{"formula": "MnP-type nickel monosilicide", "sg": "#62", "case": "vacancy-mediated palladium diffusion on the nickel sublattice, path: the lowest for long-range travel", "xc": "DFT-PBEsol", "remark": "a rival form or path lies close; not checked against measurements", "activation volume for migration (positive when the barrier increases with pressure) [Å³]": 4.6, "slope of migration energy vs. tensile biaxial strain in the (001) plane [meV/%]": -31, "change in migration barrier per unit tensile strain, uniaxial stress along [100] [meV/%]": 30}
{"formula": "gas-phase reaction Sn(OiPr)4 → SnH(OiPr)3 + Me2CO", "xc": "PBE0-D3(BJ)", "remark": "not checked against measurements", "reaction enthalpy ΔHr at T = 298 K [kJ mol⁻¹]": 82.3, "reaction entropy at a temperature of 298 K and a pressure of 1 bar [J/(mol K)]": 218}
{"formula": "the reaction cyclo[CCH2CH2CHCHCH2CH2CH]* + O* → cyclo[CCH2CH2CHCHCHCH2CH]* + OH* on Rh(211)", "xc": "harmonic transition-state theory on rev-vdW-DF2", "remark": "this method missed its lab check on barriers; a lower path, on which other bonds change too, may exist", "log10(kf/s⁻¹) at 200 °C, per site at unit coverages": -2.5, "log10(kf/s⁻¹) at 300 °C, per site at unit coverages": 0.1, "log10(kf/s⁻¹) at 400 °C, per site at unit coverages": 1.9, "common logarithm of the rate constant of the back reaction in s⁻¹ per site, at 300 °C and unit coverages": -3.6}
{"formula": "amorphous In-Ga-Zn oxide (In:Ga:Zn = 4:1:1)", "case": "Ga atom (neighbours O at 1.88, 1.88, 1.89, 1.98 and 2.07 Å; nearest metal In at 3.03 Å), defect-free, quenched sample 1", "xc": "DFT (r2SCAN)", "remark": "not checked against measurements; a learned potential made the glass", "initial-state Ga 1s binding energy relative to the average for gallium in the defect-free film [eV]": -0.21}
{"formula": "Lu/Ta co-doped tetragonal ZrO2 (P42/nmc) with 3.12% Lu and 3.12% Ta on the cation sites", "case": "0 GPa, Zr30LuTaO64 quasirandom supercell, single configuration", "xc": "hybrid DFT (HSE06)", "remark": "not checked against measurements", "theoretical bandgap energy (counting any defect levels) [eV]": 5.61}
{"formula": "interstitial O in amorphous In-Ga-Zn oxide (In:Ga:Zn = 1:2:1)", "case": "at a site where it rests at charge 0 as a peroxide ion, with O bonded to In at 2.14 Å, In at 2.20 Å, and O bonded to Zn at 2.01 Å, Zn at 2.21 Å, In at 2.25 Å", "xc": "DFT (r2SCAN)", "remark": "a learned potential made the glass; not checked against measurements, and a related check on crystals missed; a single hole may be bound too weakly; one site in one model", "effective electron–electron correlation energy U [eV]": -0.61}
{"formula": "RuAl", "sg": "Pm-3m", "case": "slip by 1/2[11-1] on (112)", "xc": "PBEsol on r2SCAN geometries", "remark": "not checked against measurements", "unstable stacking energy, atoms relaxed only perpendicular to the fault plane [mJ/m²]": 1264, "generalized stacking fault energy (GSFE) at the end of the slip path, relaxed only normal to the fault plane [mJ/m²]": 1007}
{"formula": "gas-phase oxidative addition Ru(cymene) + H2O → RuH(cymene)(OH)", "case": "cymene: p-cymene", "xc": "ωB97X-D3(BJ) (ωB97X-V for some structures)", "S(products) − S(reactants) at 298 K and 1 bar [J/(mol K)]": -170.6, "zero-point energy correction to the reaction enthalpy [kJ mol⁻¹]": 8.7}